Computed values

otherwise H-covered Si(110), band of the bend of SiH bonded to Ge and two Si (2 modes per cell) at the reacting site after the step Br* + H* → HBr(g) (at two bonded surface atoms (Ge-Br and Ge-H)), 1.3 nm² cell
functional: DFT (PBEsol)
remark: not checked against measurements; the product may have lower forms
infrared intensity (per cell, field normal to the surface): 1.1 km/mol

iridium(111) carrying a quarter monolayer of oxygen in fcc hollows, (2×2), band of the antisymmetric Ru-C stretch of CH bonded to two C and Ru (mixed with the skeletal bend at Ru bonded to 10 C; skeletal bend at C bonded to three C and Ru; the higher in wavenumber of 2 such; one mode per cell) at the reacting site after the step Ru(EtCp)2 → C14H17Ru* + H* (Ru(EtCp)2 dissociates at a C-H bond of an ethyl's CH3), cell covering 1.0 square nanometres
functional: r2SCAN+rVV10
remark: not checked against measurements; the product may have lower forms
infrared intensity (per cell, field normal to the surface): 1.3 km/mol

a-InGaZnO4 (6.9 OH/nm²), band of the wag of SiH2 bonded to N and O (one mode per cell) at the reacting site before the step O-SiH2(NHtBu)* + H2O → O-SiH2(OH)* + tBuNH2 (earlier: SiH2(NHtBu)2 binds at O-H and loses NHtBu as tBuNH2), cell covering 1.2 square nanometres
functional: rev-vdW-DF2
remark: not checked against measurements; one small patch, and a learned potential made the glass
infrared intensity (per cell, field normal to the surface): 1.4 km/mol

α-cristobalite SiO2(101) with a single-silanol density of 4.9 nm⁻², band of the symmetric C-H stretch of CH3 bonded to Si (3 modes per cell) at the reacting site before the step O-SiMe3* + MgCp2 → O-Mg(C5H5)* + Si(C5H5)Me3 (earlier: SiMe3(NMe2) binds at O-H and loses NMe2 as HNMe2), cell covering 1.6 square nanometres
functional: DFT (PBEsol)
remark: not checked against measurements
infrared intensity (per cell, field normal to the surface): 1.6 km/mol

β-Si3N4(0001) functionalized with OH at 6.0/nm² and NH at 6.0/nm², band of the bend of NH bonded to two Si (the higher in wavenumber of 2 such; one mode per cell) at the reacting site before the step O-H* + SiMe3(NMe2) → O-SiMe3* + HNMe2, cell covering 1.5 square nanometres
functional: rev-vdW-DF2
remark: not checked against measurements
infrared intensity (per cell, field normal to the surface): 10 km/mol

hydroxylated alpha-Al2O3 (0001) carrying 15.3 × 10¹⁴ bridging OH/cm², band of the skeletal bend at CH bonded to two C and Ru (mixed with the antisymmetric Ru-C stretch of CH bonded to two C and Ru; one mode per cell) at the reacting site after the step O-H* + Ru(EtCp)2 → O-Ru(EtCp)* + EtCpH, cell covering 1.4 square nanometres
functional: rev-vdW-DF2
remark: not checked against measurements; the product may have lower forms
infrared intensity (per cell, field normal to the surface): 3.0 km/mol

AlN(10-10) passivated with one OH group on every outermost Al and one H atom on every outermost N, band of the Al-O stretch of OH bonded to Al (mixed with the bend of OH bonded to Al; 3 modes per cell) at the reacting site before the step O-H* + SiMe3(NMe2) → O-SiMe3* + HNMe2, cell covering 0.9 square nanometres
functional: DFT (PBEsol)
remark: not checked against measurements
infrared intensity (per cell, field normal to the surface): 150 km/mol

bare Ru(0001), band of the N-N stretch of NH2 bonded to N and Ru (mixed with the skeletal bend at Ru bonded to N and 9 Ru; one mode per cell) at the reacting site after the step N2H4 → NHNH2* + H* (N2H4 dissociates at a bond to H), 1.0 nm² cell
functional: r2SCAN+rVV10
remark: not checked against measurements; the product may have lower forms
infrared intensity (per cell, field normal to the surface): 2.9 km/mol

pristine TiN(100), band of the umbrella of CH3 bonded to Si (3 modes per cell) at the reacting site after the step SiMe3Cl → SiMe3* + Cl*, cell covering 1.2 square nanometres
functional: rev-vdW-DF2
remark: not checked against measurements; the product may have lower forms
infrared intensity (per cell, field normal to the surface): 11 km/mol

hydroxylated monoclinic HfO2(-111) with terminal and bridging OH densities of 2.3 and 2.3 nm⁻² respectively, band of the bend of OH bonded to Hf (one mode per cell) at the reacting site before the step O-H* + Si2Cl6 → O-Si(SiCl3)Cl2* + HCl (SiCl3 = trichlorosilyl), cell covering 1.3 square nanometres
functional: r2SCAN+rVV10
remark: not checked against measurements
infrared intensity (per cell, field normal to the surface): 23 km/mol

hydroxylated (111) surface of bixbyite Y2O3 with a bridging OH density of 3.1 nm⁻², band of the rock of CH3 bonded to Si (the 3rd highest in wavenumber of 3 such; one mode per cell) at the reacting site after the step O-H* + SiMe3(NMe2) → O-SiMe3* + HNMe2, cell covering 1.9 square nanometres
functional: rev-vdW-DF2
remark: not checked against measurements; the product may have lower forms
infrared intensity (per cell, field normal to the surface): 0.1 km/mol

O/Mo(110) (2×1), 0.5 ML in threefold hollow sites, band of the twist of NH2 bonded to Mo and N (mixed with the rock of NH2 bonded to Mo and N; one mode per cell) at the reacting site after the step N2H4 → NHNH2* + H* (N2H4 dissociates at a bond to H), cell covering 1.1 square nanometres
functional: rev-vdW-DF2
remark: not checked against measurements; the product may have lower forms
infrared intensity (per cell, field normal to the surface): 0.0 km/mol

bare rutile SnO2(110), band of the antisymmetric Sn-O stretch of O bonded to Hf and three Sn (the lower in wavenumber of 2 such; one mode per cell) at the reacting site after the step HfCl4 → HfCl3* + Cl*, 1.3 nm² cell
functional: r2SCAN+rVV10
remark: not checked against measurements; the product may have lower forms; less sure, as it couples to atoms that were held
infrared intensity (per cell, field normal to the surface): 0.0 km/mol

hydroxylated wurtzite ZnO(10-10), with 3.0 terminal OH, 3.0 bridging OH and 3.0 H2O per nm², band of the Zn-O stretch of OH2 bonded to Zn (mixed with the antisymmetric Zn-O stretch of OH bonded to three Zn; 4 modes per cell), 1.3 nm² cell
functional: rev-vdW-DF2
remark: not checked against measurements
infrared intensity (per cell, field normal to the surface): 23 km/mol